1. H_i in a-In-Sc-O (In:Sc = 5:1), In–H–In bridge in charge state -1, bonds of 1.80 and 2.34 Å, min. H···O separation 2.68 Å: DFT-r2SCAN (remark: a learned potential made the glass; this method's wavenumbers just missed their lab check) highest harmonic wavenumber of H 1515 1/cm, H Bader charge -0.42 e
2. amorphous ternary oxide containing gallium and zinc in a mole ratio of 5 to 1, mean spectrum of 8 random O atoms, sample 5, generated by quenching, no defect introduced, smeared by 1 eV, energy axis anchored to the peak position measured for ZnO: r2SCAN with a full core hole (remark: such values missed their lab check; a learned potential made the glass) O K-edge XANES onset energy at σ = 0.25 Mb 532.74 eV, centroid energy of the O K-edge absorption spectrum between 528 and 548 eV 538.84 eV, E_peak of the O K-edge absorption (single peak) 534.6 eV
3. cubic yttria, N dopant on an O site adjacent to a Si dopant on an Y site (N_O–Si_Y), charge state -2, at the Y site coordinated by 6 O at 2.25–2.33 Å: DFT-r2SCAN O Bader charge (one atom, 2.0 Å from the defect center) -1.59 e, O Bader charge (one atom, 2.1 Å from the defect center) -1.59 e, average Bader charge of 2 Y atoms 3.0 Å from the defect center 2.15 e, O Bader charge (one atom, 3.0 Å from the defect center) -1.43 e, Y Bader charge (one atom, 3.3 Å from the defect center) 2.18 e, O Bader charge (one atom, 3.3 Å from the defect center) -1.42 e
4. regular O atom near the interface of SiO2 on Si0.5Ge0.5(001) strained to Si, 0.3 Å into the Si0.5Ge0.5 from interface 1, total charge +1, reaction: H in a bond of the channel → H on the interface's O: r2SCAN + harmonic transition-state theory (remark: one path at one site in one model; more than one step, with one saddle converged; only H's modes are counted; no tunnelling; not checked against measurements) forward kinetic isotope effect, kH/kD, at 125 °C 2.7, forward kinetic isotope effect, kH/kD, at 400 °C 1.9, hydrogen/deuterium rate ratio of the back reaction at 125 °C 5.6, hydrogen/deuterium rate ratio of the back reaction at 400 °C 2.8
5. amorphous Ga-Zn oxide (Ga:Zn = 1:1), O atom (bonded to 2 Ga and 2 Zn at 1.85 to 2.36 Å), defect-free, quenched sample 4: DFT-r2SCAN (remark: such values missed their lab check; a learned potential made the glass) ¹⁷O NMR quadrupolar coupling parameter C_Q 3.64 MHz, quadrupolar asymmetry parameter ηQ 0.84
6. amorphous In-Zn oxide (In:Zn = 2:1), In atom (bonded to 5 O; to 6 O without the defect; 2.00 Å from the defect) at an O vacancy (charge 0; the missing O was bonded to 4 In; nearest metals In at 2.0 Å, In at 2.0 Å, In at 2.5 Å, In at 2.6 Å and In at 3.3 Å): LAK on r2SCAN geometries (remark: such values missed their lab check, which had only other elements; a learned potential made the glass; it may ionize in a larger cell; includes a lasting rearrangement of the glass) C_Q (e²qQ/h) of ¹¹⁵In 130 MHz
7. B_i in amorphous Ti42Si8N50, inserted into the largest voids, then relaxed, average over sites: PBEsol on r2SCAN geometries (remark: the same calculation in r2SCAN missed its lab check; a learned potential made the glass; other atoms move most in some hops; some hops don't start from their lowest state; single hops understate the barrier to diffusion) lowest hopping barrier (single jump) 1.31 eV, transition-state solution energy for the easiest hop, relative to bulk boron 1.31 eV
8. HfF4(100) plus one HfF4 unit, reaction Hf(OCH3)3* + F* → HfF(OCH3)3(g) at the added Hf atom (originally bonded to 6 F), surface unit cell of 1.52 nm²: rev-vdW-DF2//r2SCAN+rVV10 (remark: not checked against measurements) energy change on desorption of the etch product 2.37 eV
9. amorphous InGaZnO4 slab bearing 6.9 OH per square nanometer of surface, band of the O-H stretch of hydrogen-bonded OH bonded to Ga (one mode per cell) at the reacting site after the step O-H* + Si(OEt)4 → O-Si(OEt)3* + EtOH, 1.2 nm² supercell: DFT-PBEsol (remark: not checked against measurements; one small patch, and a learned potential made the glass; the product may have lower forms; rough, from few k-points) per-cell infrared absorption intensity summed over x and y in the surface plane 910 km/mol
10. the reaction Mo(CH3C(O)CHC(CH2)O)(acac)* → Mo(acac)* + CH3C(O)CHC(CH2)O* on Mo(111), acac: acetylacetonate: rev-vdW-DF2 (remark: this method puts whole depositions too far uphill) ΔE of reaction with adsorbates at infinite separation -0.26 eV
11. 2H-aluminum nitride, Sr dopant on an Al site (Sr_Al), charge 0, spin 1/2, about Cs symmetry, nucleus: Al with 4 N at 1.87 to 1.90 Å, 3.2 Å from the atom with the most spin, mean of 2 alike: PBEsol on HSE06 geometries (remark: the isotropic part lacks core polarization) ²⁷Al isotropic hyperfine coupling constant 0.81 MHz, ²⁷Al dipolar hyperfine coupling b (A∥ = a_iso + 2b) 0.41 MHz
12. Si(001)–SiO2 interface subjected to a biaxial compression of 1.5%, O atom (bonded to 2 Si at 1.60 to 1.62 Å with an angle of 146°; 3.3 Å from the defect's centre; 4.3 Å into the amorphous SiO2 from the other interface) at interstitial H (charge -1; 5.1 Å into the amorphous SiO2 from the interface) in a stack: HSE06 ΔSCF (remark: atoms' shifts narrowly missed their lab check; one small model of the interface) O 1s BE shift (reference: mean peak position inside the amorphous SiO2, defect absent) -1.14 eV
13. silicon-I, Au on a lattice site adjacent to a F interstitial (Au_Si–F_i), ground-state configuration in each charge state: DFT-r2SCAN (remark: the spin is unsure) Ω_rel at q = 0 16.1 Å³, lowest (most negative or least positive) strain derivative of the formation energy among defect orientations, (001) biaxial tension, q = 0 -127 meV/%, (dE_f/dε_∥)_max over orientations, (001) biaxial strain, tension positive, q = 0 -116 meV/%, lowest slope of formation energy vs. tensile strain among defect orientations, uniaxial stress along [110], charge 0 -112 meV/%, dE_f/dε for uniaxial stress ∥ [110] (ε > 0 in tension, q = 0, max. over orientations) -9 meV/%
14. α-cristobalite SiO2(101) with 4.9 single silanols per nm², loss peak (mostly the umbrella of CH3 bonded to Si) in the infrared difference spectrum (after less before, reacting groups only, field normal to the surface, 20 cm-1 line width) of the step O-SiMe3* + Al2Me6 → O-Al2Me5* + SiMe4 (earlier: SiMe3(NMe2) binds at O-H and loses NMe2 as HNMe2), 1.6 nm² cell: r2SCAN+rVV10 (remark: not checked against measurements; the product may have lower forms) decrease in IR intensity per cell (single-line equivalent, matched by peak height) 17 km/mol
15. amorphous InGaZnO_x (In/Ga/Zn molar ratio 1/1/2), O atom (bonded to 1 In, 1 Ga and 1 Zn; 2.85 Å from the defect) at an O vacancy holding two H (charge 0; as two H on metals; the missing O was bonded to 1 Ga and 2 Zn; nearest metals Ga at 1.9 Å, Zn at 1.9 Å, Zn at 2.1 Å, Zn at 3.1 Å and Ga at 3.3 Å): HSE06 on r2SCAN geometries (remark: such values missed their lab check; a learned potential made the glass) ¹⁷O NMR quadrupolar coupling parameter C_Q 5.96 MHz
16. amorphous InGaZnO_x (In/Ga/Zn molar ratio 2/1/3), O atom (bonded to 4 Zn at 1.99 to 2.03 Å), quenched sample no. 6, free of defects: HSE06 on r2SCAN geometries (remark: such values missed their lab check; a learned potential made the glass) ¹⁷O NMR quadrupolar coupling parameter C_Q -2.98 MHz
17. decomposition of adsorbed Ti(cyclo[CCHCHCHCH]) to an adsorbed titanium atom and adsorbed cyclo[CCHCHCHCH] on the TiN(100) surface terminated by both nitrogen and titanium: rev-vdW-DF2 Ti-C bond length in the transition state (breaking bond) 3.51 Å, imaginary frequency of the transition state (magnitude, rigid slab) 47 1/cm, net atomic Bader charges summed over the adsorbate in the transition state -0.33 e, zero-point energy correction to the forward activation energy -0.07 eV
18. the reaction CH3C(O)2CC(O)O* → CH3C(O)O* + CC(O)O* on Rh(100): optB88-vdW//rev-vdW-DF2 (remark: the same calculation in rev-vdW-DF2 missed its lab check) reaction barrier measured from the adsorbed reactant 0.72 eV
19. 4H-silicon carbide, Mg dopant on a Si site adjacent to a vacant C site (Mg_Si–Va_C), 4H polytype, charge -2, Cs symmetry, atom: the defect's Mg, with 3 C as neighbours: DFT-r2SCAN highest local vibrational mode (LVM) frequency with only this atom allowed to move 389 1/cm, single-atom vibrational frequency along the axis of intermediate stiffness with all other atoms frozen 352 1/cm, lowest principal Einstein frequency of the atom with the rest of the lattice held fixed 273 1/cm
20. clean Ta(110), etch step SF6(g) → F (on 2 Ta) + 4 F (each on 3 Ta) + SF (on 4 Ta) (SF6 breaking its S-F bond), surface unit cell of 1.23 nm²: r2SCAN+rVV10 (remark: not checked against measurements) adsorption energy of the unreacted molecule (negative = exothermic) -0.23 eV, reaction energy ΔEr from the isolated reactants to the product -16.53 eV
21. WSi2(112) surface reaction SiHCl3* → SiHCl2* + Cl* (tetragonal structure, Si-terminated slab, 14.5 at./nm² of preadsorbed Si), 1.24 nm² surface supercell: rev-vdW-DF2 (remark: this method missed its lab check on clean surfaces' barriers; an adsorbed state may be short-lived; the search may have missed a lower arrangement of the layer; the saddle is mainly another motion than the bond's breaking) reaction barrier measured from the adsorbed reactant 0.38 eV
22. rearranged clean β-Si3N4(0001) + 2.7 Cl(ads) per nm², surface unit cell of 1.50 nm²: r2SCAN+rVV10 (remark: a rebuilt layer, which a real surface needn't reach; from a provisional projection) baseline mean ICOHP per surviving Si–N back bond, prior to modification, surface Si that goes on to bond 1 added Cl -8.23 eV, ICOHP_avg,after of retained Si–N back bonds for surface Si coordinated by 1 added Cl -7.76 eV
23. elementary step RuCl4* → RuCl3* + Cl* on the Al-terminated (100) surface of RuAl at a preadsorbed Al coverage of 14.9 nm⁻², 1.07 nm² surface supercell: RPBE//rev-vdW-DF2 (remark: an adsorbed state may be short-lived; the saddle has no imaginary mode on a rigid slab; the layer is metastable; the saddle is mainly another motion than the bond's breaking) reaction barrier measured from the adsorbed reactant 0.08 eV
24. CH2OH* dissociation to CHOH* and H* on C54-phase TiSi2(131) with mixed Si/Ti termination (indexed with a < b < c): harmonic transition-state theory on optB88-vdW//rev-vdW-DF2 (remark: the same calculation in rev-vdW-DF2 missed its lab check on barriers) log10 of the forward rate constant in s⁻¹ at 200 °C 3.7, log10 of the forward rate constant in s⁻¹ at 300 °C 5.3, log10 of the forward rate constant in s⁻¹ at 400 °C 6.4, log10 of the backward rate constant in site⁻¹ s⁻¹ at 300 °C and unit coverages 7.1